Simulation summary

CaZrS3 (Pnma), (010) surface, 7.4 Å film; HSE06@PBE; E_vac − E_VBM: 5.95 eV
Li2PdH4 (I4/mmm), (101) slab, 14.7 Å thick film; SCAN; E_vac − E_VBM: 5.68 eV